DFT results

compound; system; functional; remark; areal density of Hf(film)–Au(electrode) contacts [per nm²]; shortest contact distance between film Hf and electrode Au atoms [angstrom]; average contact length d_avg from hafnium in the film to gold in the electrode [angstrom]
a shorted capacitor of polar (Pca21) HfO2 (001) between Au(111) electrodes; 8 cation planes thick, fcc Au strained to fit the film, abrupt single-domain model, polarization counted from cubic fluorite, at the interface that the polarization points toward; r2SCAN+rVV10; "not checked against measurements; an electrode reconstructed; the film reconstructed here"; 22.9; 2.83; 3.27